Simulation summary

## gaseous SbH2(tBu), name: (tert-butyl)dihydridoantimony
binary-encounter-Bethe (BEB) theory on Hartree-Fock orbitals with an ωB97M-V threshold results
remark: this method missed its lab check
total electron ionization (EI) cross-section maximum: 16.0 Å²

## gaseous Zn(OSiMe3), name: (trimethylsiloxo)zinc
binary-encounter-Bethe (BEB) theory on G0W0 levels//ωB97X-D3(BJ) results
remark: this method missed its lab check
total electron ionization (EI) cross-section maximum: 17.9 Å²

## gaseous YCl2(NMe2), name: dichloro(dimethylamido)yttrium
binary-encounter-Bethe (BEB) theory on Hartree-Fock orbitals with an ωB97M-V threshold results
remark: not checked against measurements
total electron ionization (EI) cross-section maximum: 18.0 Å²
electron kinetic energy at the ionisation cross-section peak (E_peak): 72 eV

## gaseous SiCl2I2, name: dichlorodiiodosilane
binary-encounter-Bethe (BEB) theory on G0W0 levels//ωB97X-D3(BJ) results
remark: this method missed its lab check
total electron ionization (EI) cross-section maximum: 20.1 Å²

## gaseous CHClI2, name: chlorodiiodomethane
binary-encounter-Bethe (BEB) theory on G0W0 levels//ωB97X-D3(BJ) results
remark: this method missed its lab check
total electron ionization (EI) cross-section maximum: 16.6 Å²

## gaseous GaCl2(Me-amd), name: dichloro(N,N'-dimethylacetamidinato)gallium
binary-encounter-Bethe (BEB) theory on G0W0 levels//ωB97X-D3(BJ) results
remark: this method missed its lab check
total electron ionization (EI) cross-section maximum: 24.3 Å²

## gaseous CF2=CH, name: 2,2-difluorovinyl radical
binary-encounter-Bethe (BEB) theory on G0W0 levels//ωB97X-D3(BJ) results
remark: this method missed its lab check
total electron ionization (EI) cross-section maximum: 6.13 Å²

## gaseous IrCp(CO)(NMe3), name: carbonyl(cyclopentadienyl)(trimethylamine)iridium
binary-encounter-Bethe (BEB) theory on G0W0 levels//ωB97X-D3(BJ) results
remark: not checked against measurements
total electron ionization (EI) cross-section maximum: 36.4 Å²
electron kinetic energy at the ionisation cross-section peak (E_peak): 72 eV

## gaseous SrO, name: strontium monoxide
binary-encounter-Bethe (BEB) theory on G0W0 levels//ωB97X-D3(BJ) results
remark: this method missed its lab check
total electron ionization (EI) cross-section maximum: 10.2 Å²

## gaseous Pt(CO)3(SMe2), name: tricarbonyl(dimethyl sulfide)platinum
binary-encounter-Bethe (BEB) theory on G0W0 levels//ωB97X-D3(BJ) results
remark: not checked against measurements
total electron ionization (EI) cross-section maximum: 26.4 Å²
electron kinetic energy at the ionisation cross-section peak (E_peak): 78 eV

## gaseous InCpCl2, name: dichloro(cyclopentadienyl)indium
binary-encounter-Bethe (BEB) theory on G0W0 levels//ωB97X-D3(BJ) results
remark: this method missed its lab check
total electron ionization (EI) cross-section maximum: 22.6 Å²

## gaseous Zr(iPr)Cl3, name: trichloro(isopropyl)zirconium
binary-encounter-Bethe (BEB) theory on G0W0 levels//ωB97X-D3(BJ) results
remark: not checked against measurements
total electron ionization (EI) cross-section maximum: 23.4 Å²
electron kinetic energy at the ionisation cross-section peak (E_peak): 70 eV